Simulation summary

## cubic Na6O(SeO4)2 (Fm-3m, cubic), face: (1 0 0)
r2SCAN results
minimum surface energy among terminations of the (100) plane: 0.49 J m-2

## Bi3Ga5O12 (Ia-3d), face: (1 0 0)
r2SCAN results
minimum surface energy among terminations of the (100) plane: 0.76 J m-2